Computed values

| formula | space group | case | theory | remark | result |
|---|---|---|---|---|---|
| RuAl | Pm-3m, no. 221 | O atoms randomly occupying interstitial sites, N_defects/N_sites = 11.8/100, static ions, directional average | r2SCAN + Kubo-Greenwood on PBEsol geometries | not checked against measurements; over 15% unsure, as the sampled cells differ | ρ_0 180 μΩ-cm; specific residual resistivity of the defects ρ_0/c 15 μΩ cm per % of sites |
| Si(111) with a single hydrogen atom chemisorbed on each first-layer silicon atom | - | etch step (*Si)GeH(OH)2 → *Si(OH) + GeH(OH)(g) (GeH(OH) leaving), cell area 1.15 nm² | HSE06-D3(BJ)//r2SCAN+rVV10 | its k-points omit Γ, so the gap may be too wide | vacuum-referenced energy of the slab's lowest unoccupied state after reaction and desorption of any volatile product -3.39 eV |
| periodic (111) heterostructure of alternating SrTiO3 and CaTiO3 perovskite layers | - | repeating sequence of 1 then 1 cation planes, unstressed cell | DFT-PBEsol | not checked against measurements | energy of formation from the perovskites, 0.5 SrTiO3 + 0.5 CaTiO3 62.5 meV per formula unit |
| (101) surface of α-cristobalite SiO2 with a single-silanol density of 4.9 nm⁻² | - | etch step (*O)3Si(CH3) + HF(g) + H2O(g) → (*O)2SiF(CH3) + *OH + H2O(g) (HF breaking the Si-O back bond, with H2O as the proton's relay), cell area 1.63 nm² | rev-vdW-DF2//r2SCAN+rVV10 | not checked against measurements; a better way to the gas may need less | desorption energy E_des of the volatile product 0.38 eV |
| amorphous WO3 with 4.1 OH/nm² (model of the native oxide on W) | - | reaction O-H* + Ru(tmm)(CO)3 → O-Ru(CO)3(tmm·H)* (Ru(tmm)(CO)3 = tricarbonyl(trimethylenemethane)ruthenium) at a full inhibitor layer of trimethoxy(propyl)silane (bound by Si(nPr)(OMe)3 + H* → SiC5H13O2* + CH4O; 2.0 per nm²), less one molecule per cell,, surface cell area 1.46 nm² | optB88-vdW//r2SCAN+rVV10 | not checked against measurements; one patch of a glass that a learned potential made | ΔE_rxn (separated reactants → adsorbed products) -0.77 eV |
| OH⁻-induced splitting of ZrF3-OZr(OH)3 (ZrO2 model cluster) at its Zr–O bond under aqueous conditions | - | hydrolysis reaction, 3 additional explicit waters, etchant concentration 1 mol/L | ωB97M-V/C-PCM//B3LYP-D4 | this method missed its lab check; the metal has fewer neighbors than in many solids, so may react far more easily than its film; the metal may hold too few waters; ωB97M-V's barriers on metals are below measured ones; forms with a further bridge, which can be much lower, were left out | Gibbs free energy barrier at 25 °C (largest rise from the reactants or any preceding minimum) 72.1 kJ mol⁻¹; lg(k/s⁻¹) per bond from Eyring theory at 25 °C and c(etchant) = 1 mol/L 0.2 |
| gas-phase dissociative electron attachment e⁻ + Nb(NtBu)(OH)3 → Nb(OH)3 + NtBu⁻ | - | - | ωB97M-V//ωB97X-D3(BJ) | not checked against measurements; far from the other functionals; a ground state's spin is unsure | 0 K thermochemical limit for the reaction 5.20 eV |
| Br-loss channel forming NiH⁻ in DEA to gaseous NiHBr | - | - | CCSD(T)//ωB97X-D3(BJ) | not checked against measurements; a ground state's spin is unsure | 0 K thermochemical limit for the reaction 2.37 eV |
| gaseous RuF(CO)⁺ | - | triplet, cation of: carbonylfluororuthenium | ωB97M-V//ωB97X-D3(BJ) | the singlet is spin-contaminated, so the true gap is probably about twice this; a ground state's spin is unsure | electronic energy difference (singlet minus triplet) 0.36 eV |
| gaseous Zr(MeCp)⁻ | - | triplet, anion of: (methylcyclopentadienyl)zirconium | ωB97M-V//ωB97X-D3(BJ) | spin-contaminated | electronic spin-state splitting E_quintet − E_triplet 0.40 eV |
| a-InGaZnO4 at a low density of 4.75 g/cm³ | - | O atom (bonded to 2 Ga and 1 Zn; 2.99 Å from the defect) at an O vacancy holding one H (charge -1; as H on metal; the missing O was bonded to 1 In, 1 Ga and 1 Zn; nearest metals In at 2.0 Å, Zn at 2.0 Å, Ga at 2.0 Å, Ga at 3.0 Å and Zn at 3.7 Å) | DFT (r2SCAN) | not checked against measurements; a learned potential made the glass; it may ionize in a larger cell; metals trap two of the electrons, and in HSE06 such forms are almost never as stable as charge +1; without the cell's charged background, about 0.2 eV higher per unit of positive charge; with the core hole its sign may differ | initial-state O 1s core-level binding energy shift relative to the O average in the defect-free film 0.17 eV; initial-state chemical shift of the O 1s XPS binding energy from the same atom's defect-free value -0.07 eV |
| surface reaction Mo(CH2CHCH2)2(ads) + O(ads) → Mo(CH2CHCH2)(ads) + CH2CH(CH2)O(ads) on Mo(110) | - | - | rev-vdW-DF2 | this method missed its lab check; only an estimate, as no saddle converged | energy barrier measured from the isolated adsorbed reactants 2.70 eV |
| CoSi | P213, no. 198 | substitutional antimony on the cobalt site | DFT (r2SCAN) | not checked against measurements; may not be converged with the cell's size | defect formation energy relative to the lowest-energy Sb site at the Co-rich limit where a native defect becomes spontaneous 5.29 eV; defect formation energy relative to the lowest-energy Sb site at the Si-rich limit where a native defect becomes spontaneous 1.93 eV; formation energy relative to the most stable Sb site, at the midpoint of the chemical potential range 3.61 eV |
| the reaction CH3C(CH3)NCHCH* → CH3CCH3* + CHCHN* on Si-terminated NiSi2(111) | - | - | optB88-vdW//rev-vdW-DF2 | not checked against measurements | Δ_rE for separately adsorbed species 0.31 eV |
| hexagonal close-packed Zn | - | geometry optimized at the r²SCAN level | r2SCAN + Boltzmann transport with a constant mean free path | this method missed its lab check | 1/(e·abs(mean R_H)) at 295 K 4.15 ×10²² cm⁻³; Hall mobility at 295 K normalized to a 1 nm mean free path 1.59 cm²/Vs |
| gas-phase reaction SiH2Me2 + HF → SiHMe2F + H2 | - | - | CCSD(T)//PBE0-D3(BJ) | - | ΔrH(298 K) -133.5 kJ mol⁻¹ |
| bare W(110) surface | - | reaction HfCl4 → HfCl3* + Cl* at a full inhibitor layer of isopropanol (bound by iPrOH → C3H7O* + ½ H2; 4.0 per nm²), less one molecule per cell,, 1.48 nm² surface unit cell, gas-phase pressure of 10 Pa | transition-state theory on r2SCAN+rVV10 | not checked against measurements; an unconfirmed saddle; with estimated vibrations | log10 of the site-normalised net rate (s⁻¹) at 150 °C, parallel reactions not considered 4.2; log10 of the site-normalised net rate (s⁻¹) at 250 °C, parallel reactions not considered 4.1; log10 of the site-normalised net rate (s⁻¹) at 350 °C, parallel reactions not considered 4.1 |
| a-SiO_x with x = 1.5 (simulation cell: Si44O66) | - | reaction Si-Si + H2O → Si-OH + H-Si of one molecule with one Si-Si bond, at one 2.42 Å bond picked for a low transition state and for a low product, with the attacked Si bonded to 2 O and 2 Si, and the leaving Si to 2 O and 2 Si at angles of 102°, 111° and 117° to the bond | r2SCAN+rVV10 | barely checked against measurements; the glass is a bond-switching model; probably about 0.2 eV too low, to judge by coupled cluster on molecules | saddle-point energy (isolated molecule + pristine glass taken as zero) 0.97 eV; E_act with respect to the molecule's most favorable state next to the bond 1.35 eV |
| the reaction cyclo[C(CH3)CH2CH2CH2CH2]* → cyclo[C(CH3)CH2CH2CH2CH]* + H* on Ir(211) | - | - | r2SCAN+rVV10//rev-vdW-DF2 | the same calculation in rev-vdW-DF2 missed its lab check | barrier height from the adsorbed reactant to the transition state 0.00 eV |
| amorphous In-Ga-Zn oxide (In:Ga:Zn = 3:2:1) | - | In atom (bonded to 5 O at 2.09 to 2.27 Å), defect-free, quenched sample 1 | HSE06 on r2SCAN geometries | such values missed their lab check, which had only other elements; a learned potential made the glass | indium-115 quadrupolar coupling C_Q 285 MHz |
| Al | Fm-3m, no. 225 | Y solute substituting for Al at the edge dislocation with Burgers vector 1/2⟨110⟩, b = 1/2⟨110⟩, line direction ⟨112⟩, slip plane (111), defect spacing of 9.8 Å along the line | DFT-PBEsol | - | distance between Y and its closest neighboring atom in the bulk 2.93 angstrom; Löwdin atomic charge on Y (bulk) -0.08 e |
| In-Zn-O in the amorphous phase (In:Zn at. ratio 2:1) | - | In atom (bonded to 4 O and 1 H; to 5 O without the defect; 1.87 Å from the defect) at an O vacancy holding two H (charge 0; as two H on metals; the missing O was bonded to 2 In and 2 Zn; nearest metals In at 2.1 Å, Zn at 2.2 Å, Zn at 2.3 Å, In at 2.3 Å and Zn at 3.3 Å) | DFT (r2SCAN) | such values missed their lab check, which had only other elements; a learned potential made the glass | indium-115 quadrupolar coupling C_Q 297 MHz; EFG tensor asymmetry 0.58 |
| the reaction CH3C(C)CCH3* → CH3C(C)CCH2* + H* on Ru(0001) | - | - | harmonic transition-state theory on rev-vdW-DF2 | this method missed its lab check on barriers | log10 k_fwd (s⁻¹) at 200 °C 10.5; log10 k_fwd (s⁻¹) at 300 °C 10.9; log10 k_fwd (s⁻¹) at 400 °C 11.2; log10 k_b (s⁻¹ per site, unit coverages) at 300 °C 7.4 |
| the gas-phase oxidative addition Ir(acac)(cod) + SiH4 → IrH(SiH3)(acac)(cod) | - | acac: acetylacetonate, cod: 1,5-cyclooctadiene | r2SCAN-D4//ωB97X-D3(BJ) | the same calculation in ωB97M-V missed its lab check on transition metals' reaction enthalpies | reaction enthalpy ΔH_r (298 K) -42.5 kJ mol⁻¹ |